DFT results

Compound; Space group; Case; Method; Remark; Substitution energy [eV]
AgInTe₂; I4̄2d; Au on the In site, substitution level 1/8; r²SCAN; -; 1.84
TaPd; P4/nmm; Bi on the Ta site, substitution level 1/16; HSE06; -; 1.37
Pd2Si; P31m; Sb substituting for Si (site 2 of 2), 1 in 9; rMS-RPBEl; doubtful: it includes the strain energy of another functional's geometry; 0.66
Sb₂S₃; P1̄; Br on the S site (site 1 of 6), substitution level 1/24; LDA; doubtful: it includes the strain energy of another functional's geometry; 0.10